Calculations on the (10-10) surface of SiO2 in P3121 (α-quartz structure, 17.0 Å slab, a corrugated cut whose sides interlock by 1.15 Å, with O outermost on both sides, reconstructed in a cell of 7.31 × 7.31 Å at 96°, on one of the slab's two faces, for the Si atom 1.14 Å below the outermost atom) with r2SCAN (remark: the slab may have begun to change phase, so it may depend on the thickness; may depend on the slab's thickness) yield a partial charge from Bader analysis of 3.22 e and a nearest Si–O separation of 1.631 Å.

Calculations on the (111) surface plane of cubic NbC in Fm-3m (step-cut slab, t = 15.5 Å, 2D cell parameters 6.34 Å, 6.34 Å and 60°, on one side, Nb at 1.29 Å inward of the atom nearest the vacuum) with r2SCAN (remark: r2SCAN probably overstates the clean faces' magnetism; may depend on the slab's thickness) yield a partial charge from Bader analysis of 1.10 e and a nearest Nb–C separation of 2.119 Å.

Calculations on the (100) surface plane of cubic CdTe in F-43m (19.7 Å thick slab, stepped cleavage, 6.55 × 6.55 Å surface cell, Te atom 0.08 Å below the topmost atom) with r2SCAN (remark: the clean faces are a reconstruction, which may need heat to form; may depend on the slab's thickness) yield a partial charge from Bader analysis of -0.50 e and a nearest Te–Cd separation of 2.636 Å.

With r2SCAN, we obtain for the (210) surface of Ir in Fm-3m (15.5 Å slab, with a stepped cut in a cell of 4.71 × 7.19 Å at 77°, for the outermost Ir atom) a partial charge from Bader analysis of -0.09 e and a nearest-neighbor Ir-Ir distance of 2.554 Å.

With r2SCAN, we obtain for the (101) surface plane of tetragonal VAl3 in I4/mmm (D022 structure, 17.0 Å slab, with a stepped cut in a cell of 4.89 × 7.21 Å at 74°, for the outermost Al atom) (remark: r2SCAN probably overstates the clean faces' magnetism) a partial charge from Bader analysis of -0.21 e, a nearest Al–V separation of 2.642 Å and an atomic magnetic moment of 0.03 Bohr magnetons.

With r2SCAN, we obtain for the (101) surface plane of tetragonal ZrAl3 in I4/mmm (D023 structure, 15.6 Å slab, with a stepped cut in a cell of 8.00 × 9.06 Å at 77°, on one of the slab's two faces, for the Al atom 0.50 Å below the outermost atom) a partial charge from Bader analysis of -0.41 e and a nearest-neighbor Al-Al distance of 2.554 Å.